DFT results

Crystal, Space group, Case, Method, Result
NiPdCo, "P3m1, no. 156", biaxially strained by -3% in the (11-20) plane, PBE, N(E) within ~0.2 eV of EF 1.233 states/eV per atom; average electron speed at the Fermi level 2.908 10⁵ m/s; spin polarization near EF -73.54 %; max. atomic spin moment ms 1.841 Bohr magnetons; strain energy per atom 24.80 meV/atom; mean in-plane normal stress in the tension-positive convention -10.36 GPa
Pt₂Si₃, "P6₃/mmc, no. 194", "(0001) in-plane biaxial strain of +1.6%, no out-of-plane cell relaxation", PBE, N(E) within ~0.2 eV of EF 0.323 states/eV per atom; strain energy per atom 9.204 meV/atom; mean in-plane normal stress in the tension-positive convention 5.445 GPa
CoRuSi₄, "R-3m, no. 166", pressurized to 8 GPa, revTPSS, N(E) within ~0.2 eV of EF 0.346 states/eV per atom
GaPt₂Sb, "Pmn2₁, no. 31", biaxially strained by +2.4% in the (001) plane, PBE, N(E) within ~0.2 eV of EF 0.273 states/eV per atom